Simulation summary

| Crystal | Case | Theory | Remark | Average cation Bader charge in cation layer 7 (counted from the surface with the higher vacuum level) [e] | Average cation Bader charge in cation layer 8 (counted from the surface with the higher vacuum level) [e] |
|---|---|---|---|---|---|
| substrate-free cubic CeO2 film (Fm-3m fluorite phase, (110) orientation, 8 cation layers) | double-sided HCl adsorption, 2 per side per 42 Å² cell | r2SCAN+rVV10 | not checked against measurements; sensitive to the arrangement of H | 2.38 | 2.35 |